DFT results

HSE gives Cd2OF2 (space group P-3m1) a calculated minimum direct energy gap of 2.36 eV. r2SCAN+rVV10 gives AlCsS2 (space group C2/c, No. 15) a ρ of 3.10 g cm⁻³, an E_compound − E_competing phases of -74 meV/atom and a cohesive energy per atom of 4.23 eV per atom. r²SCAN predicts that MnNbSb (space group F-43m, No. 216) has a magnetization M of 0.3 μB/atom. r²SCAN predicts that Fe5GaSi4 (space group R-3m, No. 166) has a volume per atom of 10 Å³/atom. r²SCAN gives interstitial H in CmCrGe3 (space group P63/mmc) a H binding energy (one added atom) of -0.89 eV, a change in cell volume induced by one extra hydrogen atom of 4.8 Å^3 and a H-induced change in net cell magnetic moment (one atom added) of 0.52 μ_B. PET-MAD, on structures that it relaxed and DFT didn't predicts that the (11-21) face of GaLaMg (space group P-62m, No. 189) (remark: on the LaGa side of (11−21), nearest to Ga and Mg) has an E_ads(dissociated N2, adjacent fragments, MLIP//MLIP) of -3.09 eV. VASP (PBE) predicts that the 3C-SiC(111) C face with a mixed NC/P (2:1) termination at a strain of +2.5% (remark: counted from the hydrogen-terminated face) has an induced surface stress Δσ_s of -5.57 N/m. r²SCAN gives SrMo2N3 (space group P-6m2) a magnetization M of 0.0 μB/atom.